Simulation summary

Calculations on the gas-phase dissociative ionization e⁻ + Ti(NHMe)(OMe)3 → Ti(NHMe)(OMe)2⁺ + OCH3 + 2 e⁻ with PBE0-D3(BJ)//ωB97X-D3(BJ) (remark: not checked against measurements) yield a thermochemical threshold energy at 0 K of 10.20 eV. Calculations on the gas-phase dissociative electron attachment e⁻ + SnH2Me2 → SnH2Me + CH3⁻ with r2SCAN-D4//ωB97X-D3(BJ) (remark: not checked against measurements) yield a thermochemical threshold energy at 0 K of 2.81 eV.